Computed values

1. CeC2 [I4/mmm]: DFT-PBEsol (remark: without LO-TO splitting) highest phonon wavenumber at q = 0 (without LO–TO splitting) 1537 cm-1